First-principles data

crystal, symmetry, system, theory, remark, result
Ge-Ge bond of the germanium cluster model GeH(GeH₃)₂-GeH₃ undergoing oxidation by H₂O₂ plus NH₃ in aqueous solution, -, "+3 explicit H2O, [preassociated etchant] = 1 M, one-step oxidation", ωB97M-V/C-PCM//B3LYP-D4, this method missed its lab check, "ΔG of the reactant complex vs. separated reactants (25 °C) 38.8 kJ/mol; TS free energy vs. isolated reactants (2 new Ge-O bonds, Ge-Ge and O-O cleaved) at 25 °C 145.1 kJ/mol; Gibbs free energy change from the separated reactants to the product complex at 25 °C -293.3 kJ/mol"
gaseous MgCl(OiPr), -, name: chloro(isopropoxo)magnesium, G0W0@ωB97X-D3(BJ)//ωB97X-D3(BJ), -, "vertical ionization energy from occupied level 1 (counted from the HOMO, degenerate levels as one) 10.0 eV"
aqueous cleavage of the Si-O bond of Si(SiH3)3-OH (a cluster model of silicon) by acid hydrolysis with H3O⁺, -, "microsolvated by 3 extra waters, 1 mol/L etchant, associative route", LC-ωPBE-D3(BJ)/SMD//B3LYP-D4, "this method missed its lab check; probably too high, as the hydronium must stay beside the bond", ΔG of the reactant complex vs. separated reactants (25 °C) 29.6 kJ/mol; Gibbs free energy of the intermediate (adduct) relative to the separated reactants at 25 °C 73.6 kJ/mol; Gibbs free energy change from the separated reactants to the product complex at 25 °C 27.2 kJ/mol
C vacancy with 2 N in place of 2 Si beside it near the interface of SiO2 on the polar faces of 4H-SiC, -, "3.8 Å from the SiO₂/4H-SiC(0001) Si-face interface (interface 1), on the 4H-SiC side", HSE06, one site in one model; this method missed its lab check, "isotropic HFCC (29Si) of the atom with the largest spin population, charge state +1 -258.8 MHz"
"hydroxylated monoclinic HfO2(-111), with 2.3 terminal OH and 2.3 bridging OH per nm²", -, "band of the bend of OH bonded to two Hf (the lower in wavenumber of 2 such; 2 modes per cell) at the reacting site before the step O-H* + Si2Cl6 → O-Si(SiCl3)Cl2* + HCl (SiCl3 = trichlorosilyl), 1.3 nm² cell", r²SCAN+rVV10, such values missed their lab check in r2SCAN+rVV10, ω_harm (lowest mode of the band) 923 1/cm; harmonic wave number of the uppermost mode in the band 943 1/cm
layered hexagonal (held flat) ZnO with Zr on 2.08% of the cation sites and compensating vacancies on 2.08% of the cation sites, -, "stress-free, one quasi-random Zn46ZrO48 cell", LDA, not checked against measurements, a-axis length 3.377 Å; cell length c 4.428 Å
"GaAs(110) fully covered with Ga-OH and As-H groups (one OH per top Ga, one H per top As)", -, "C atom (in C2H6In; bonded to 3 H and In; one of 2 alike) of the adsorbed product of the step O-H* + InMe3 → O-InMe2* + CH4, at a coverage of 0.74/nm²", PBEsol ΔSCF on r²SCAN+rVV10 geometries, "not checked against measurements; the surface is metastable, as it has a lower form; the product may have lower forms", C 1s core-level shift (CLS) referenced to C with 3 H and one In as bonded neighbors in the free TMIn molecule -1.16 eV
"ZB ZnS(110) at a coverage of 1 H₂S per top-layer Zn (2/3 as H₂S*, 1/3 as SH* + H*)", -, "band of the S-H stretch of weakly hydrogen-bonded SH2 bonded to Zn (the higher in wavenumber of 2 such; one mode per cell) at the reacting site before the step S-H* + HfCl4 → S-HfCl3* + HCl, in-plane cell area of 1.2 nm²", r²SCAN+rVV10, rough for a hydrogen-bonded group, anharmonicity-corrected wavenumber (Morse model) 2244 1/cm
V_N–Cl complex near the Al₂O₃/Al₀.₂₅Ga₀.₇₅N(0001) interface, -, "1.5 Å from the Al₂O₃/Ga-face Al₀.₂₅Ga₀.₇₅N(0001) interface (interface 1), on the Al₀.₂₅Ga₀.₇₅N side", HISS, one site in one model; shallow levels aren't counted, "most stable defect charge state with the Fermi energy at the valence-band maximum of Al₀.₂₅Ga₀.₇₅N 2 e; q(EF = E_CBM), Al₀.₂₅Ga₀.₇₅N 0.00 e"
H-decorated C_Si near the (001) Si–Si₃N₄ interface, -, 3.8 angstroms inside the silicon from interface 1, HSE06, one site in one model, integrated spin density in charge state -1 0.00 μB
bare germanium (100) with p(2×2) dimer buckling, -, "one impact of a neutral 15 eV Ar atom, perpendicular incidence, nominal impact point 0.1 Å from the topmost Ge, incidence axis 0.10 Å from Ge in the top layer and 1.87 Å from Ge 1.6 Å below that layer, Ts = 0 K, depth zero at the host's topmost atom and increasing into the bulk", r²SCAN molecular dynamics, "the slab is thin for this impact; one trajectory, not a mean", instantaneous penetration depth of the projectile at 1.3 fs -3.89 Å; instantaneous penetration depth of the projectile at 8.9 fs -3.24 Å; instantaneous penetration depth of the projectile at 16.7 fs -2.59 Å; instantaneous penetration depth of the projectile at 24.8 fs -1.95 Å; instantaneous penetration depth of the projectile at 33 fs -1.48 Å; instantaneous penetration depth of the projectile at 46.9 fs -1.47 Å
single Na adatom on uncoated TaC(100), -, -, transition-state theory on r²SCAN+rVV10, "this method missed its lab check on barriers; the program warned about an electronic state; only a scale, as the barrier is under 3 kT", hopping rate per path in the easiest direction at 250 °C 8.6e+10 s⁻¹; hopping rate per path in the easiest direction at 400 °C 1.6e+11 s⁻¹
N vacancy near the interface of SiO₂ on polar Al₀.₂₅Ga₀.₇₅N surfaces, -, "in Al₀.₂₅Ga₀.₇₅N, 5.8 Å from interface 2 (Al₀.₂₅Ga₀.₇₅N (0001̄), N face, against SiO₂), 2 Al + 2 Ga neighbours", HISS, one site in one model; a metastable level in HSE06; includes a wider rearrangement of the stack; not converged with the cell's size; an unsure charge correction; the same calculation in HSE06 missed its lab check, (+3/+2) charge transition level above the VBM of Al₀.₂₅Ga₀.₇₅N 1.31 eV
surface reaction SiH₂I₂_ad → SiHI₂_ad + H_ad on Si-terminated WSi₂(112) (tetragonal phase) in the presence of 8.0 coadsorbed Cl per nm², -, in-plane cell area 1.24 nm², harmonic transition-state theory on r²SCAN+rVV10//rev-vdW-DF2, "the same calculation in rev-vdW-DF2 missed its lab check on clean surfaces' barriers; the layer has a lower arrangement that the search missed; the surface itself rearranges; counts from the reactant's rearranged layer; the top may be too high, as its layer is in a higher form than the reactant's; may include a further rebuilding of the surface; no saddle was found on the path", "log10 of the reactive sticking coefficient at 300 °C, neglecting site blocking by the layer -12.7"
amorphous phase of In-Ga-Zn-O with 3:1:1 cation stoichiometry, -, "O atom (bonded to 2 In and 1 Ga; 3.11 Å from the defect) at an O vacancy holding two H (charge 0; as two H on metals; the missing O was bonded to 4 In; nearest metals In at 2.1 Å, In at 2.2 Å, In at 2.4 Å, In at 2.6 Å and In at 3.8 Å)", r²SCAN, such values missed their lab check; a learned potential made the glass; the structure isn't a minimum in HSE06, ¹⁷O quadrupole coupling constant (C_Q) 4.34 MHz; ηQ 0.83
amorphous GaZnO_x (Ga/Zn = 1/1), -, "O atom (neighbours Ga at 1.84 Å (which has 4 O), Ga at 1.86 Å (4 O), Zn at 1.95 Å (4 O)), no defects, quench no. 8, restructured to lower energy, spectral broadening 1 eV, energy calibration based on the experimental peak position of ZnO", LAK with a full core hole on r²SCAN geometries, not checked against measurements; a learned potential made the glass, O K-edge XAS peak cross-section (1st of 3 peaks) 0.96 Mb; O K-edge XAS peak cross-section (peak 2 of 3) 1.25 Mb; O K-edge XANES intensity at the top of peak 3 of 3 (as a cross section) 0.37 Mb
wurtzite AlN with Mg on 16.7% of the cation sites and Ti on 16.7% of the cation sites, -, "(0001) film at 0% biaxial strain, one quasi-random Al32Mg8Ti8N48 cell, uniform polarization reversal through the layered hexagonal structure", r²SCAN+rVV10, not checked against measurements, "energy barrier for polarization reversal 253.0 meV per formula unit; reaction energy of polarization switching, E_final − E_initial, without dopant rearrangement -1.3 meV per formula unit; half the switched polarization along c 124.4 μC/cm2"
Mg impurity at the Σ9 (114)[11̄0] symmetric tilt grain boundary in face-centered cubic Ir, -, "substitutional at the most open Ir site, one solute per 1.25 nm²", r²SCAN, this method missed its lab check, segregation energy relative to a substitutional site in bulk Ir (negative = favorable segregation) -0.73 eV
scandium mononitride (ScN), "Fm3̄m, No. 225", "under (111)[112̄] shear, all other stress components relaxed", r²SCAN, not checked against measurements; in r2SCAN an instability sets in before the peak, engineering shear strain γ at the ideal shear strength 42 %
wurtzite gallium(III) nitride, "P6₃mc, No. 186", "nearest-neighbor Mn_Ga–V_Ga pair, charge -3, spin 2, about Cs symmetry, nucleus: Ga with 4 N at 1.90 to 1.95 Å, 3.23 Å from the atom with the most spin", PBEsol on HSE06 geometries, may be spin-contaminated; the isotropic part lacks core polarization, Fermi contact term for ⁶⁹Ga 23.0 MHz; axial hyperfine coupling constant b of ⁶⁹Ga (with A∥ = a + 2b) 1.12 MHz
amorphous SiCN:H with a hydrogen content of 21 at.% (simulation cell Si₄₆N₃₂C₂₆H₂₈), -, "reaction Si-H + HBr → Si-Br + H2 of one molecule with one Si-H bond, at one 1.49 Å bond picked for a low transition state, with the attacked Si bonded to H at 1.49, N at 1.81, C at 1.94 and C at 2.13 Å, and the leaving H to 1 Si", rev-vdW-DF2 on r²SCAN+rVV10 geometries, the same calculation in r2SCAN+rVV10 missed its lab check on reaction energies; the glass is a bond-switching model; this glass's gap and easiest reactions may be those of defects, "reaction energy ΔE (from the isolated molecule and bare glass, byproduct released as gas, negative if favorable) -0.83 eV"
an O vacancy with added Cl near the interface of orthorhombic Hf0.5Zr0.5O2(100) on amorphous Al2O3, -, 0.0 Å into the amorphous Al2O3 from interface 1, HSE06, one site in one model; this method missed its lab check, "E(+2/+1) − Ev, orthorhombic Hf₀.₅Zr₀.₅O₂ 1.41 eV; E(+1/-1) − Ev, orthorhombic Hf₀.₅Zr₀.₅O₂ 5.17 eV; E(-1/-2) − Ev, orthorhombic Hf₀.₅Zr₀.₅O₂ 5.55 eV"
Nb on Hf's site in a stack of monoclinic HfO2(010) between Mo(110) electrodes with 5.6 more O per nm², -, "10.5 Å from the electrode's outer plane at interface 2, in the monoclinic HfO2, at a site bonded to 7 O, 9.4×10¹³ per cm²", r²SCAN, one site in one model, "shortest bond length of the Nb atom, to O 2.000 Å"
tetragonal strontium titanium oxide, "I4/mcm, No. 140", "nearest-neighbor Na_Sr–Sc_Ti pair, charge -1, spin 1/2, about C1 symmetry, nucleus: O with 1 Ti at 1.88 Å, 1 Sc at 2.06 Å, 1 Na at 2.70 Å and 2 Sr at 2.70 to 2.87 Å, 2.53 Å from the atom with the most spin", HSE06, this charge is never the stable one; some of the distortion may be the host's own, oxygen-17 hyperfine interaction tensor eigenvalue closest to zero 0.13 MHz; ¹⁷O HFC principal value Aii (second largest in magnitude) 0.82 MHz; largest-magnitude principal value of the ¹⁷O hyperfine tensor -69.4 MHz; core-polarisation term of the isotropic ¹⁷O HFCC 20.3 MHz
amorphous In-Ga oxide (In:Ga = 1:1), -, "O atom (bonded to 1 In and 2 Ga; 3.46 Å from the defect) at interstitial H (charge -1; as a hydroxyl; nearest metals Ga at 2.3 Å, In at 2.6 Å, In at 2.7 Å, Ga at 2.7 Å and Ga at 2.7 Å)", r²SCAN, "such values missed their lab check; a learned potential made the glass; metals trap two of the electrons, and in HSE06 such forms are almost never as stable as charge +1; includes a lasting rearrangement of the glass", ¹⁷O quadrupole coupling constant (C_Q) 5.20 MHz; ηQ 0.68
magnesia (MgO), "Fm3̄m, No. 225", "O primary knock-on atom (PKA), single 42.8 eV recoil event, 6 Mg nearest neighbours, 184-atom supercell at 0 K, initial velocity ~3° from [211] and 33° from the vector to one of those neighbours, aimed to miss the Mg atom 1.8 Å ahead by 1.1 Å", r²SCAN molecular dynamics, -, primary knock-on atom (PKA) kinetic energy Ek at a simulation time of 2.48 fs 40.52 eV; primary knock-on atom (PKA) kinetic energy Ek at a simulation time of 3.98 fs 36.03 eV; primary knock-on atom (PKA) kinetic energy Ek at a simulation time of 5.53 fs 29.42 eV; primary knock-on atom (PKA) kinetic energy Ek at a simulation time of 8.42 fs 23.00 eV; primary knock-on atom (PKA) kinetic energy Ek at a simulation time of 12.42 fs 18.22 eV; primary knock-on atom (PKA) kinetic energy Ek at a simulation time of 19.14 fs 2.90 eV
tantalum disilicide (TaSi₂), "P6₂22, No. 180", "V_Si–O complex, O coordinated by 1 Si", RPBE on rescaled r²SCAN geometries, not checked against measurements, "vacancy trapping energy of interstitial oxygen neglecting zero-point energy (positive when trapping is favorable) 1.65 eV; energy released when the vacancy captures an interstitial O atom (positive if exothermic, with r²SCAN zero-point correction) 1.66 eV"
α-Al2O3, R-3c, "interstitial Ru, charge -1, spin 1/2, about C1 symmetry, nucleus: Al with 6 O at 1.86 to 2.05 Å, 2.88 Å from the atom with the most spin", PBEsol on HSE06 geometries, this charge is never the stable one, ²⁷Al CQ -6.69 MHz; atomic spin population (Voronoi partitioning) 0.016 electrons
C on O's site with added H near the interface of amorphous Al2O3 on amorphous InGaZnO4, -, 3.5 Å into the amorphous InGaZnO4 from interface 2, HSE06, one site in one model; the glass itself may hold the carrier; the passivant doesn't stay bonded at the defect; includes a wider rearrangement of the stack; an unsure charge correction; this method missed its lab check, thermodynamic transition level ε(+7/+5) relative to the valence band maximum of amorphous InGaZnO₄ 2.38 eV
zero-bias junction of FE Hf₀.₅Zr₀.₅O₂(001) (Pca2_1) with Ti-terminated TiN(111) on both sides, -, "8 cation planes thick, ordered alloy, rock-salt TiN strained to fit the film, single domain, polarization counted from cubic fluorite, with Ga in place of all the outermost cations and 1/2 O removed for each outermost cation at its top interface, polarized toward the top interface", PBEsol on r²SCAN+rVV10 geometries, not checked against measurements; an interface reacted; the reference film became distorted at an interface, change in electron barrier height at the top interface relative to the stoichiometric interface 1.09 eV
amorphous In-Ga oxide (In:Ga = 2:1), -, "O atom (neighbours In at 2.05 Å (which has 4 O), Ga at 2.16 Å (5 O), In at 2.19 Å (5 O), In at 2.53 Å (6 O)), defect-free, quenched sample 6, 1 eV broadening, energy scale calibrated to ZnO's measured peak", r²SCAN with a full core hole, such values missed their lab check; a learned potential made the glass, "O K-edge onset energy (σ = 0.25 Mb) 531.06 eV; E_centroid (O K-edge XAS, 528–548 eV) 538.13 eV; O K-edge XAS peak position (1st of 3 peaks) 533.3 eV; position of the 2nd of 3 oxygen K-edge absorption peaks 536.8 eV; energy position of peak 3 of 3 in the O K-edge absorption spectrum 540.7 eV"
gaseous Mo(vtms)(CO)4, -, name: tetracarbonyl(vinyltrimethylsilane)molybdenum, r²SCAN-D4//ωB97X-D3(BJ), not checked against measurements, vertical detachment energy of the anion 2.20 eV